Simulation summary

crystal  theory  remark  activation barrier with respect to the separately adsorbed reactants [eV]
step in which adsorbed WBr5 and adsorbed Zn react to give adsorbed WBr4 and adsorbed ZnBr on W(110)  RPBE//rev-vdW-DF2  only an estimate, as no saddle converged  0.27